1. tetragonal InScSn₂ in P4/mmm: r²SCAN magnetization M 0.0 Bohr magnetons per atom
2. GdTi3Ni3Sn4 in R3m: r²SCAN magnetization M 0.7 Bohr magnetons per atom
3. monoclinic FeGeNaO₄ in Pc: r²SCAN+U magnetization M 0.0 Bohr magnetons per atom
4. orthorhombic BaCuFeSe₃ in Ama2: r²SCAN magnetization M 0.0 Bohr magnetons per atom